{"compound": "Be₂ThBa₂As₄", "space_group": "#12", "method": "r²SCAN+rVV10", "energy separation between the two highest valence bands [eV]": 0.42}
{"compound": "PbLi₂Rb₃Cl₉", "space_group": "#164", "method": "r²SCAN+rVV10", "energy separation between the two highest valence bands [eV]": 0.03}
{"compound": "La8GaAl7O24", "space_group": "Pm-3m", "method": "DFT-r2SCAN", "energy separation between the two highest valence bands [eV]": 0.00}
{"compound": "NaTlBaO3", "space_group": "C2/c", "method": "DFT-r2SCAN", "energy separation between the two highest valence bands [eV]": 0.14}
{"compound": "La₅O₂NS₄", "space_group": "#12", "method": "DFT-r2SCAN", "energy separation between the two highest valence bands [eV]": 0.37}
{"compound": "Ag5Cl2F3", "space_group": "C2/m", "method": "DFT-r2SCAN", "energy separation between the two highest valence bands [eV]": 0.01}
{"compound": "C₁₀H₁₀N₂O", "space_group": "#2", "method": "r²SCAN+rVV10", "energy separation between the two highest valence bands [eV]": 0.08}
{"compound": "HgIn4P4S", "space_group": "R3m", "method": "r²SCAN+rVV10", "energy separation between the two highest valence bands [eV]": 0.00}
{"compound": "C₃H₁₀CdCl₂O₂S", "space_group": "#33", "method": "r²SCAN+rVV10", "energy separation between the two highest valence bands [eV]": 0.00}
{"compound": "HgO", "space_group": "P3221", "method": "r²SCAN+rVV10", "energy separation between the two highest valence bands [eV]": 0.22}
{"compound": "BaZr(BO3)2", "space_group": "R-3c", "method": "DFT-r2SCAN", "energy separation between the two highest valence bands [eV]": 0.00}
{"compound": "TiCdTeO₆", "space_group": "#163", "method": "DFT-r2SCAN", "energy separation between the two highest valence bands [eV]": 0.14}
{"compound": "C₂₆H₃₂B₂N₂P₂", "space_group": "#2", "method": "r²SCAN+rVV10", "energy separation between the two highest valence bands [eV]": 0.00}
{"compound": "In₃Cs", "space_group": "#119", "method": "DFT-r2SCAN", "energy separation between the two highest valence bands [eV]": 0.40}
{"compound": "ZnTlNaF₆", "space_group": "#163", "method": "DFT-r2SCAN", "energy separation between the two highest valence bands [eV]": 0.00}
{"compound": "La3YSe6", "space_group": "P21/c", "method": "r²SCAN+rVV10", "energy separation between the two highest valence bands [eV]": 0.13}
{"compound": "C₃₆H₃₄O₂", "space_group": "#2", "method": "r²SCAN+rVV10", "energy separation between the two highest valence bands [eV]": 0.69}
{"compound": "AsSe₆IF₆", "space_group": "#13", "method": "r²SCAN+rVV10", "energy separation between the two highest valence bands [eV]": 0.00}
{"compound": "SnS₂", "space_group": "#72", "method": "r²SCAN+rVV10", "energy separation between the two highest valence bands [eV]": 0.05}
{"compound": "NH₄CN₇", "space_group": "#4", "method": "r²SCAN+rVV10", "energy separation between the two highest valence bands [eV]": 0.00}
{"compound": "C₁₄H₁₈N₁₂O₈Zn", "space_group": "#2", "method": "r²SCAN+rVV10", "energy separation between the two highest valence bands [eV]": 0.07}
{"compound": "TbSmGeCl₂", "space_group": "#156", "method": "r²SCAN+rVV10", "energy separation between the two highest valence bands [eV]": 0.00}
{"compound": "NaVNH₃O₃", "space_group": "#173", "method": "DFT-r2SCAN", "energy separation between the two highest valence bands [eV]": 0.00}
{"compound": "GaZn₃TlO₆", "space_group": "#160", "method": "DFT-r2SCAN", "energy separation between the two highest valence bands [eV]": 0.00}